triclinic Ag₁₀Si₄O₁₃ (P1̄, #2) / r²SCAN / mean Bader atomic volume of silver: 18.1 Å^3 / mean Bader atomic volume of silicon: 2.8 Å^3 / mean Bader atomic volume of oxygen: 13.5 Å^3
orthorhombic ScCoRu (Imma, #74) / r²SCAN / theoretical E_gap: 0.00 eV
hexagonal SrZnIn (P6̄m2, #187) / r²SCAN / reflectivity (450 nm): 34 % / reflectivity (550 nm): 54 % / reflectivity (633 nm): 67 % / reflectivity (650 nm): 69 %
rhombohedral K₂BiInBr₆ (R3, #146) / r2SCAN+rVV10 / ab-plane hole mass: 0.35 m_e / hole effective mass along c: 0.40 m_e
cubic PuO₂ (Fm3̄m, #225) / r²SCAN / VB1–VB2 splitting in the spin channel of the VBM: 0.04 eV
Dy2Y2BICl4 (C2/m) / HSE (remark: 4f levels left out) / theoretical E_gap: 0.00 eV
triclinic La₃Re₂O₉ (P1̄, #2) / r2SCAN shifted to the HSE06 gap / long-wavelength refractive index: 2.48 / clamped-ion dielectric permittivity ε(∞): 6.17 / refractive index at a wavelength of 589 nm: 2.60 / static electronic birefringence: 0.209 / birefringence value (Δn) at λ = 589 nm: 0.593 / photon energy at which the direct absorption coefficient reaches 1 μm⁻¹: 1.31 eV
rhombohedral Zr₅C₃As₂ (R3̄m, #166) / r²SCAN / second-order elastic constant C11: 301 GPa / second-order elastic constant C12: 102 GPa / second-order elastic constant C13: 121 GPa / second-order elastic constant C33: 335 GPa / second-order elastic constant C44: 146 GPa / second-order elastic constant C14: 1.8 GPa
AgPuS2 (P21/m) / r²SCAN / atomic volume: 24.8 Å^3/atom
tetragonal CoGaTeO₆ (P4₂nm, #102) / r2SCAN+U / mean Bader atomic volume of cobalt: 7.3 Å^3 / mean Bader atomic volume of gallium: 6.7 Å^3 / mean Bader atomic volume of tellurium: 8.5 Å^3 / mean Bader atomic volume of oxygen: 11.2 Å^3
tetragonal Sr₂CaAsN (P4/mmm, #123) / r2SCAN+rVV10 / theoretical smallest direct band-gap energy E_g,dir: 0.55 eV
hexagonal W₃MoTe₆Se₂ (P6̄m2, #187) / r2SCAN+rVV10 / K/μ: 1.29 / longitudinal sound velocity v_L: 3.13 km/s / shear sound velocity: 1.93 km/s / mean sound speed: 2.13 km/s / Debye temperature (Θ_D): 219 K / minimum lattice contribution to the thermal conductivity: 0.46 W m⁻¹ K⁻¹
Mg5Au2Sn2 (Cmce) / r²SCAN / density of electronic states at ε_F: 0.31 per eV per atom
monoclinic RhCu₂Zn₆ (C2/m, #12) / r²SCAN / reflectivity (450 nm): 63 % / reflectivity (550 nm): 62 % / reflectivity (633 nm): 61 % / reflectivity (650 nm): 62 %
K3LiSiO4 (P21/c) / r2SCAN with spin–orbit coupling / magnitude of the valence-band spin splitting: 0.00 meV / coefficient α of the SOC-induced valence-band spin splitting: 0.00 eV Å / SOC-induced conduction-band spin splitting: 0.00 meV / coefficient α of the linear-in-k spin splitting in the conduction band: 0.00 eV Å
monoclinic ZnPaBr₆ (C2/m, #12) / r2SCAN+rVV10 / shortest Zn–Br bond length: 2.60 Å / shortest Pa–Br bond length: 2.76 Å
orthorhombic BaMg₅Si₂ (Immm, #71) / r²SCAN / shortest Mg–Si bond length: 2.71 Å / shortest Ba–Si bond length: 3.49 Å
tetragonal Zr₂TiSi₂ (P4/mbm, #127) / r²SCAN / normalized volume derivative of the magnetic moment, (V/M)(dM/dV): 2.40 / inverse volume compressibility: 140 GPa
Li2USn3Se6 (C2/m) / r2SCAN+rVV10 / Li-site V_zz: -0.021 ×10²¹ V/m² / EFG asymmetry (Li): 0.14 / absolute value of eQV_zz/h at the lithium nucleus: 0.021 MHz / highest-frequency Li NQR line: 0.010 MHz
orthorhombic SrPd₂Al₅ (Immm, #71) / r²SCAN / palladium 4d occupation number per atom: 9.3 / E_F-referenced center of mass of the occupied Pd 4d partial DOS: -4.20 eV / aluminum 3p occupation number per atom: 2.2 / E_F-referenced center of mass of the occupied Al 3p partial DOS: -3.19 eV
tetragonal ScMnRu₂C (P4/mmm, #123) / r²SCAN / bulk modulus: 206 GPa
orthorhombic MoCoP₂ (Pnma, #62) / r²SCAN / absorption cross section per unit volume of a small sphere in water from 400 to 700 nm: 10 μm²/μm³ / absorption cross section per unit volume of a small sphere in water from 700 to 1350 nm: 4.5 μm²/μm³
triclinic ordered GeSe₀.₈₇₅S₀.₁₂₅ (P1̄, #2) / r2SCAN+rVV10 / m_e* (⊥ ab): 0.11 m_e / effective electron mass at 30° to the a* axis: 0.99 m_e / effective electron mass along a direction 28° from [010]: 1.1 m_e
tetragonal ZnMnIn₄Se₈ (P4̄, #81) / HSE / theoretical E_gap: 1.99 eV